Crystal	Symmetry	Case	Method	Remark	Result
LuBiO3	Pnma	Pb-on-Bi substitution (Pb_Bi)	r2SCAN with HSE06 band edges	-	unpaired electrons (charge +1) 0.00; unpaired electrons (charge 0) 1; unpaired electrons (charge -1) 0.00
LiAlSi2O6	C2/c	Li on Al's site	r2SCAN with HSE06 band edges	further charges may be stable	unpaired electrons (charge 0) 0.00; unpaired electrons (charge -1) 1; unpaired electrons (charge -2) 0.00